Compound, Space group, Method, Energy of formation [eV/atom]
Ca8AlCr7F40, P-1, r2SCAN+U, -3.62
V₃Ni₄As₄, #6, DFT-r2SCAN, -0.48
Sc₃C, #166, r2SCAN+rVV10, -0.36
Ni₂V₄O₉, #2, r2SCAN+U, -2.15
Ca₃SnTe₄, #123, r2SCAN+rVV10, -1.50
Mg₃ZnFe₄P₁₆O₄₈, #3, r2SCAN+U, -2.45
CaZrSb, #139, DFT-r2SCAN, -0.87
TlAs, #12, r2SCAN+rVV10, 0.00